Calculations on MgZn (P4/mmm) with PET-OMAD-S (machine-learned potential) (remark: doubtful) yield a Voigt–Reuss–Hill shear modulus of 22.48 GPa, a Young's modulus E in the Hill approximation of 59.12 GPa, a VRH Poisson's ratio of 0.315, an isotropic aggregate V_P of 4.386 km s⁻¹, a v_t (polycrystal) of 2.280 km s⁻¹ and a Debye temperature from elastic constants of 294.2 K. Calculations on ZnCdS2 (P3m1) (+2% equibiaxial strain in (10-10)) with vdW-DF-C09 yield a hole effective mass m_h* harmonically averaged over directions of 0.446 m_e, an energy relative to the unstrained structure of 5.291 meV atom⁻¹ and an average in-plane stress (σ_xx + σ_yy)/2 (tensile > 0) of 1.903 GPa. Calculations on InSbSe2Te (R3m) with LDA yield a formation energy per atom of -0.28 eV/atom. With PBEsol, we obtain for YSc3Al2N6 (P3m1) (P3m1 order with 8% unlike pairs) (remark: doubtful: the gap is so narrow that the bands may be crossed or inverted) a theoretical energy gap of 0.02 eV. Calculations on VYMg2O6 (Cmcm) with PBE+U yield an average volume per atom of 13.6 Å3/atom. With r2SCAN, we obtain for SnGe (P63/mmc) an incompressibility of 57 GPa. With r2SCAN, we obtain for C15 Mo2Hf (ε_[110] = -0.5%, uniaxial) a mass per unit volume of 11.47 g cm⁻³, an average nearest-neighbor distance ⟨d_NN⟩ of 2.813 Å, a shortest Hf–X distance (X in the first shell) of 3.118 Å, a maximum first-shell Hf–neighbour separation r_max of 3.271 Å and an average lateral strain of 0.169 %. When unstrained Mo2Hf (phase not stated) is measured, the density is 11.5 g/cm³ (approximate). Calculations on CuPt-ordered Ga2PAs (R3m) (+1.5% biaxial strain in the (0001) plane) with PBE yield a unit cell dimension a of 4.037 Å, a length of lattice vector c of 19.37 Å, a mass per unit volume of 4.469 g cm⁻³, an average nearest-neighbor distance ⟨d_NN⟩ of 2.425 Å, a shortest P–X distance (X in the first shell) of 2.387 Å and a maximum first-shell P–neighbour separation r_max of 2.446 Å.